RPBE//rev-vdW-DF2 run on reaction Al(CH3CH(CH2)CH3)2* + ZrCpCl3* → Al(CH3CH(CH2)CH3)2Cl* + ZrCpCl2* on Al-terminated D023-ZrAl3(110) (remark: this method puts whole depositions too far uphill) finished: ΔE of reaction with adsorbates at infinite separation = -0.42 eV
r2SCAN run on intact Ga–O bond near the interface of amorphous SiO2 on a β-Ga2O3(-201) substrate, 0.0 Å into the β-Ga2O3 from interface 1, total charge 0, reaction: Ga-O + NH3 → Ga-NH2 + H-O (remark: one path at one site in one model; not checked against measurements) finished: initial-state energy on the reaction path, measured from the bare neutral site and isolated NH3 = 0.27 eV, relative energy of the transition state (zero: separated neutral site and NH3 gas molecule) = 1.01 eV, energy of the final state with respect to the neutral site plus free NH3 = 0.66 eV
RPBE run on isolated Ir adatom on Al(111) under 1.5% biaxial tensile strain (remark: the same calculation in r2SCAN+rVV10 missed its lab check on metal adatoms; the adatom is metastable, as it's lower once it enters or rearranges the surface; it's partly embedded in the top layer) finished: adatom adsorption energy, E_ads = E(slab+atom) − E(slab) − E(atom) = -6.452 eV
r²SCAN-D4/SMD//B3LYP-D4 run on aqueous HO2⁻ oxidation of Si-C in Si(OH)2F-CH3, a cluster model for low-k organosilicate glass, 1 M etchant, +3 explicit H2O, multi-step oxidation (remark: this method missed its lab check) finished: Gibbs free energy barrier at 25 °C (largest rise from the reactants or any preceding minimum) = 67.2 kJ mol⁻¹, log10 of the reaction rate per bond in 1/s from the Eyring equation at 25 °C with 1 M etchant = 1.0
r2SCAN run on quartz (silicon(IV) oxide) (space group #154), (P_Si + Sn_Si) complex, net spin moment: 0 μB for charge +1, 1 μB for charge 0 (remark: such values missed their lab check) finished: Franck–Condon energy EFC in final charge state +1, from the ground-state geometry of initial charge state 0 = 1.99 eV, Franck–Condon energy EFC in final charge state 0, from the ground-state geometry of initial charge state +1 = 1.65 eV
LDA run on Li-doped, O-deficient tetragonal HfO2 (P42/nmc) with Li on 6.25% of cation sites and compensating vacancies on 4.69% of O sites, no applied stress, one SQS realization with cell contents Hf30Li2O61 (remark: not checked against measurements; the tetragonal cell is distorted, and is tetragonal only on average) finished: pseudocubic lattice parameter, shortest axis = 5.029 angstrom, middle pseudocubic lattice parameter = 5.041 angstrom, longest edge of the pseudocubic cell = 5.050 angstrom
harmonic transition-state theory on optB88-vdW//rev-vdW-DF2 run on HI* → H* + I* step on Si-terminated TaSi2(10-12) carrying a preadsorbed silicon density of 7.9 per nm², supercell area of 1.53 nm² (remark: the same calculation in rev-vdW-DF2 missed its lab check on clean surfaces' barriers; the surface itself rearranges) finished: log10 of the reverse rate constant in s⁻¹ at 300 °C, per site at unit coverages = 3.1
r2SCAN run on amorphous oxide with a metal composition of In:Ga:Zn = 2:3:1, Ga atom (bonded to 5 O; 3.98 Å from the defect) at an O vacancy holding one H (charge +1; as H on metal; the missing O was bonded to 1 In, 1 Ga and 1 Zn; nearest metals In at 1.7 Å, Zn at 2.1 Å, Ga at 2.4 Å, In at 3.2 Å and In at 3.4 Å) (remark: not checked against measurements; a learned potential made the glass; includes a lasting rearrangement of the glass; without the cell's charged background, about 0.2 eV higher per unit of positive charge; with the core hole its sign may differ) finished: initial-state contribution to the Ga 1s binding energy shift from the average over Ga atoms in the defect-free film = -0.29 eV, Ga 1s BE shift (initial state only, same atom, defective minus pristine) = -0.01 eV
r²SCAN on HSE06 geometries run on wurtzite aluminium nitride (space group #186), Sb_N, charge +1, spin 1/2, about C3v symmetry, nucleus: Al with 4 N at 1.85 to 1.95 Å and 1 Al at 2.61 Å, 4.73 Å from the atom with the most spin, mean of 3 alike (remark: the sign means little, as η is near 1) finished: ²⁷Al CQ = -7.03 MHz
r2SCAN run on non-crystalline In-Zn oxide of metal composition In:Zn = 1:1, O atom (bonded to 3 In and 1 Zn; 3.03 Å from the defect) at an O vacancy (charge 0; the missing O was bonded to 2 In and 2 Zn; nearest metals In at 1.7 Å, In at 2.0 Å, Zn at 2.1 Å, Zn at 2.5 Å and In at 3.6 Å) (remark: such values missed their lab check; a learned potential made the glass) finished: electric quadrupole coupling constant C_Q of the O-17 nucleus = 2.37 MHz, η (EFG) = 0.06
HSE06 run on Ge on Hf's site near the interface of amorphous HfO2 on amorphous SiO2, 0.1 Å into the amorphous HfO2 from interface 2, at a site bonded to 7 O (remark: one site in one model; a metastable level; the glass itself may hold the carrier; not converged with the cell's size; this method missed its lab check; includes rebonding) finished: vertical transition level relative to the a-HfO2 valence band maximum, q = +1 → 0 = 2.94 eV, lattice relaxation energy following the vertical +1 → 0 transition = 2.93 eV, 1D configuration coordinate offset ΔQ, charge states +1/0 = 11.3 amu^½ Å
harmonic transition-state theory on RPBE//rev-vdW-DF2 run on the reaction SiCl2F2* → SiClF2* + Cl* on Ni/Si-terminated NiSi(010) (axes b < a < c) finished: log10 of the reverse rate constant in s⁻¹ at 300 °C, per site at unit coverages = 0.3, log₁₀ of the surface reaction probability per collision from the gas phase at 300 °C = -12.3
r²SCAN+rVV10 run on single Ni adatom on a MoSe2 monolayer finished: d_min(adatom–Se) at the saddle point of the lowest-energy hopping path = 2.13 angstrom, adatom height at the transition state of the easiest hop, relative to the clean surface's outermost atom = 1.06 angstrom, QTAIM (Bader) charge at the saddle point of the lowest-barrier hop = 0.27 e, adatom spin moment magnitude (Hirshfeld) at the lowest-barrier hopping saddle point = 0.00 μB
r2SCAN run on metallic silver (space group Fm-3m), substitutional Be (remark: the same calculation in PBEsol missed its lab check) finished: defect relaxation volume = -7.1 Å^3, dE_f/dε for biaxial strain in the (111) plane, tension positive = 50 meV/%, strain derivative of the defect formation energy under uniaxial tension along [100] = 7 meV/%
HSE06+rVV10 on r²SCAN+rVV10 geometries run on single Ca adatom on suspended monolayer 1H (trigonal prismatic) MoS2 with one Mo site occupied by Re (remark: the same calculation in r2SCAN+rVV10 missed its lab check) finished: E_ads at the most favorable site, referenced to the isolated atom, positive for binding = 1.96 eV, energy of the transition state for crossing the sheet, with the free atom as zero = 3.47 eV, ΔE_min (ref. adatom on pristine sheet) = -0.42 eV, saddle-point energy for permeation through the sheet, relative to an adatom on the pristine sheet = 5.02 eV
ωB97X-D3(BJ) run on intermediate in the gas-phase ligand-exchange reaction Ni(CH3)Cl + Al(CH3)3 → Ni(CH3)2 + Al(CH3)2Cl, on the triplet surface, with both reactant-side and product-side bonds finished: net spin population on the first reactant fragment = 1.83
RPBE//rev-vdW-DF2 run on Ti(CH3)Cl3* → Ti(CH2)Cl3* + H* on Si/Ti-terminated Ti5Si3(0001) (remark: this method puts whole depositions too far uphill; the program warned about an electronic state) finished: ΔE of reaction with adsorbates at infinite separation = -0.76 eV
PBE0-D3(BJ)/SMD//B3LYP-D4 with no outer waters run on the aqueous conversion of [Sc(H2PO4)2(H2O)4]⁺ (octahedral, singlet, ligand bound by 2 phosphoryl O, protonated at phosphoryl O ×4) to [Sc(H2PO4)2(H2O)4]⁺ (pentagonal bipyramidal, singlet, ligand bound by 3 phosphoryl O, protonated at phosphoryl O ×4), ligand, in any protonation state: phosphate (remark: not checked against measurements) finished: standard Gibbs energy change (ΔG°, 25 °C) = 12.9 kJ mol⁻¹
RPBE//rev-vdW-DF2 run on O transfer to the surface (MoO2Cl2* → MoOCl2* + O*) on the Si-terminated Mo3Si(110) slab with a preadsorbed H layer of 14.8 atoms nm⁻², supercell area of 1.35 nm² (remark: the layer rearranges into a higher form than its reference, and a lower one may exist; a lower path, on which other bonds change too, may exist) finished: transition-state energy relative to the gas-phase reactant = 0.40 eV, difference in gas-referenced transition-state energy between the covered and clean surfaces (covered − clean) = 0.82 eV
r²SCAN on r²SCAN+rVV10 geometries run on Ir(111), with a quarter layer of O in fcc hollows (2×2), surface Ir atom (bonded to 9 Ir, and to Cl and Mo of the adsorbate; 1.1 Å below the adsorbate-free surface's top heavy atom) beside reacted MoCl5 (split into Cl4Mo (on Ir and O) and Cl (on Ir)), coverage 0.98 per nm² (remark: other products may be lower) finished: Q_Bader of Ir (ground state) = 0.02 e, net Bader charge of the core-ionized iridium atom, core-hole charge included = -0.13 e
r²SCAN+rVV10 run on Cl-terminated Ge(001)-(2×1), reaction Sn (second layer) + Ge (top layer) → Sn (top layer) + Ge (second layer) (direct exchange between the top two layers; the two bonded atoms swap places directly, with no adatom or vacancy to help), 2.56 nm² supercell (remark: not checked against measurements; a structure isn't fully relaxed) finished: ΔE‡ = 2.27 eV, reverse barrier = 2.49 eV
r²SCAN on HSE06 geometries run on zinc-blende boron nitride, (Mg_B + Mg_B) complex, charge 0, spin 1, about C2v symmetry, nucleus: N with 3 B at 1.50 to 1.51 Å and 1 Mg at 1.81 Å, 3.05 Å from the atom with the most spin, mean of 4 alike (remark: probably depends on the cell's size; in a test radical the isotropic part was over 25% off the all-electron value) finished: isotropic part of the nitrogen-14 hyperfine tensor = 2.07 MHz, dipolar hyperfine coupling T of ¹⁴N (A∥ = A_iso + 2T) = 1.93 MHz
r2SCAN run on interstitial H in amorphous In-Hf-Zn oxide (In:Hf:Zn = 3:1:2), mean over sites, Fermi level at the conduction band minimum, against ½H2 (remark: a learned potential made the glass; not checked against measurements) finished: ΔEf (charge +1) = -0.64 eV, formation energy E_f of the -1 charge state (-1 state restricted to the hydride) = 0.84 eV
HSE06 run on α-aluminum(III) oxide, Co_Al, -2 charge state, S = 1, near-C3 symmetry finished: integrated spin density summed over all Al sites = -0.01 electrons, integrated spin density summed over all Co sites = 1.89 electrons, integrated spin density summed over all O sites = 0.12 electrons